Calculated properties

Compound	Space group	Case	Method	Remark	Result
4H-SiC	P6₃mc	complex of oxygen in an interstitial position and oxygen in an interstitial position (Oᵢ–Oᵢ), 4H polytype, charge 0, on the C site with 4 Si at 1.88 to 1.90 Å, atom: O with 1 C at 1.42 Å and 2 Si at 1.69 to 1.90 Å, part of the defect	PBEsol ΔSCF on r2SCAN geometries	such values missed their lab check	O 1s binding energy minus that of oxygen substituting for carbon in charge state +2 -1.02 eV
wurtzite Al0.75Sc0.25N with La on 16.7% of the cation sites	-	(0001) film at -2% biaxial strain, one quasi-random Al28Sc12La8N48 cell, lowest unconstrained path found for polarization reversal in 48 formula units	r2SCAN+rVV10	not checked against measurements; the path passes a structure below both polar states	activation barrier for ferroelectric switching 25.1 meV per formula unit
p(2×2)-reconstructed clean Si(100) with buckled dimers	-	one impact of a neutral 50 eV Ar atom, incident along the normal, on a line that passes 1.79 Å from Si at the top and 0.84 Å from Si 1.4 Å below the top, slab at 0 K, at the moment of the greatest force on the projectile	r2SCAN+rVV10 on r2SCAN geometries	not checked against measurements; one trajectory, not a mean	E_pot relative to the resting slab plus the isolated projectile 15.42 eV
amorphous HfO2 with 6.7 OH per nm²	-	reaction [C2H3O2]* + Hf(MeCp)2Me(OMe) → Me* + [C2H3O2]Hf(MeCp)2(OMe)* (Hf(MeCp)2Me(OMe) = methoxo(methyl)bis(methylcyclopentadienyl)hafnium) at a full inhibitor layer of acetic acid (bound by AcOH + OH* → C2H3O2* + H2O; 6.7 per nm²), less one molecule per cell,, 1.19 nm² cell	r2SCAN+rVV10	one patch of a glass that a learned potential made	TS bond length of the reacting Hf–O pair 2.25 Å; shorter active C-Hf distance in the transition state 2.54 Å; TS C···Hf distance, longer reacting contact 2.75 Å